GW (G0W0 from PBEsol) gives Cu$_3$TeS$_3$Cl in R3m a calculated minimum direct band gap of 1.279 eV.